| formula | symmetry | system | theory | ionization potential [eV] |
|---|---|---|---|---|
| Ag2SiSe3 | P21/c, monoclinic | (010) slab, film thickness 3.4 Å | PBEsol | 5.35 |
| Sc2Zr2O7 | C2/m | (010) surface, 13.3 Å film | optB88-vdW | 6.81 |
| Rb2CaSn2Se4 | C2/m, monoclinic | (100) slab, film thickness 7.7 Å | HSE12s | 4.91 |
| KAg2PSe4 | I-42m, tetragonal | (100) slab, film thickness 10.3 Å | HSE06 | 5.26 |
| CaAg2SiSe4 | I222, orthorhombic | (100) slab, film thickness 7.0 Å | MS-PBEl | 5.45 |
| ordered Cd0.25Zn0.75S | Pmn21, orthorhombic | (100) slab, film thickness 9.6 Å | MS0 | 6.25 |
| Zn3Se2Te | P63mc | (10-10) surface, 3.5 Å film | LDA | 5.49 |
| SrMgBiI | R-3m, rhombohedral | 2D sheet, 1L nanosheet | LDA | 5.14 |
| AuAsO3 | C2/m, monoclinic | (100) slab, film thickness 7.3 Å | r2SCAN | 5.96 |
| CaMnCl6 | C2, monoclinic | 2D sheet, 1L nanosheet | HSE06 | 8.78 |
| K2MnCl4Br2 | I4/mmm, tetragonal | (101) slab, film thickness 22.6 Å | vdW-DF2 | 6.72 |
| KClF6 | R-3 | (11-20) surface, 11.2 Å film | PBEsol+D3(BJ) | 8.22 |
| ordered Cd0.8Zn0.2Se | R3m, rhombohedral | (11-20) slab, film thickness 6.3 Å | optPBE-vdW | 5.81 |
| LaYCu2O4 | P-3m1, trigonal | (11-20) slab, film thickness 9.2 Å | HSE06 | 4.62 |
| MgCd2Zn2S5 | Imm2, orthorhombic | (100) slab, film thickness 7.9 Å | PBEsol | 5.97 |
| Ge3SeTe2 | P3m1, trigonal | (11-20) slab, film thickness 4.1 Å | PBEsol | 4.52 |
| GaAl4N5 | Immm | (001) surface, 21.7 Å film | HSE06 | 5.24 |
| ZrTi2Sn2Se10 | - | sheet | HSE03 | 6.01 |
| CaP4 | P21/c, monoclinic | (010) slab, film thickness 10.3 Å | PBEsol | 4.53 |
| InGa2AlO6 | C2/c | (001) surface, 10.4 Å film | HSE06 | 7.67 |
| TiSe | Pnma, orthorhombic | (110) slab, film thickness 7.5 Å | r2SCAN+SOC | 3.87 |
| NiGaO3 | - | (001) slab, t_film ≈ 9 Å, surface ∥ parent {0001}_hex | r2SCAN | 5.80 |
| CsRbPdSe2 | Imm2, orthorhombic | (010) slab, film thickness 7.6 Å | TM | 3.68 |
| Hf2TiSe6 | P-31m | sheet, 1 layer | MS1 | 5.54 |
| ScSbTe3 | Pnma, orthorhombic | (010) slab, film thickness 4.2 Å | BEEF-vdW | 5.58 |
| FrPbCO3F | P-6m2 | (11-20) surface, 13.5 Å film | r2SCAN | 5.65 |
| InAl2NAs2 | - | (11-20) slab, roughly 8 angstroms thick, using the ordered phase's crystallographic axes, outermost arsenic atoms replaced by antimony | TASK | 5.40 |
| KICl2 | P63/mmc, hexagonal | (11-20) slab, film thickness 12.5 Å | SCAN+rVV10 | 6.01 |
| MgInBr3 | Pnma | (010) surface, 5.9 Å film | PBEsol | 6.12 |
| KLiPdCl6 | P312, trigonal | (11-20) slab, film thickness 9.4 Å | r2SCAN | 7.49 |
| Li3YAs2 | - | (10-10) film, about 11 Å thick (on the ordered crystal's own axes) | r2SCAN | 3.95 |
| MnCoO4 | C2/m | sheet, 2 layers | r2SCAN | 8.16 |